Simulation summary

PBEsol gives the tantalum molybdenum carbide Ta2Mo4C5 in P1, triclinic a volume of 11 Å³ per atom.

r2SCAN predicts that the cesium silver bromide Cs5AgBr4 in I4/mmm, tetragonal has an energy of formation of -1.7 eV per atom.

LDA predicts that the V-Al compound V4Al5 in I4/mmm, tetragonal has a density of states within about 0.2 eV of the Fermi level of 0.660 states/eV per atom.

PET-OMAD-S (machine-learned potential) predicts that the vanadium selenide V2Se in P4/nmm, tetragonal (remark: doubtful: it includes the strain energy of another functional's geometry) has an energy of formation of -0.5 eV per atom.

r2SCAN predicts that the (100) surface plane of D0a NbPt3 (4.6 Å film) has a density of states within about 0.2 eV of the Fermi level of 0.870 states/eV per atom.

vdW-DF-cx predicts that the (010) surface of Cs2OsO2F4 in C2/m (6.3 Å film) (remark: doubtful: it includes the strain energy of another functional's geometry) has a surface energy of 0.4 J/m².

TM predicts that Ni on the Cr site (site 1 of 3) in thallium chromium selenide TlCr5Se8 in P-1, triclinic (1 in 10) has a net spin moment of the cell of 28 μB and a largest spin moment on one atom of 3.056 μB.

PBEsol predicts that Hg3 Se4 Te2 Zn3 in Cm, monoclinic has an energy of formation of -0.3 eV per atom.